According to PBEsol, random substitution of scandium by titanium in cubic Al3Sc (scandium trialuminide) (Pm-3m) (5.8 per 100 lattice sites, or 23% of the Sc sites) has a d_min(Ti–Ti) of 4.02 Å, a shortest Ti–Sc distance of 4.01 Å, a shortest Ti–Al distance of 2.80 Å, a d_min(Sc–Sc) of 3.99 Å, a shortest Sc–Al distance of 2.83 Å and a d_min(Al–Al) of 2.78 Å.